DD-PBE0 on HSE06 geometries predicts that a titanium atom occupying a hafnium lattice site (Ti_Hf) in ordered Hf0.5Zr0.5O2 (space group Pc, monoclinic) (polar orthorhombic phase, Hf and Zr in alternate (001) planes, charge +1, spin 1/2, about C1 symmetry, nucleus: Hf with 7 O at 2.02 to 2.52 Å, 4.66 Å from the atom with the most spin) (remark: hardly checked against measurements for such a metal; a lower, rearranged state exists; the isotropic part lacks core polarization) has a Hf-177 isotropic HFCC of -2.55 MHz and a ¹⁷⁷Hf anisotropic hyperfine parameter b (A∥ = a + 2b) of 1.06 MHz.